Simulation summary

formula, symmetry, method, computed min. direct gap [eV]
CoSCl, "C2/m, no. 12", DD-RSH-CAM, 3.051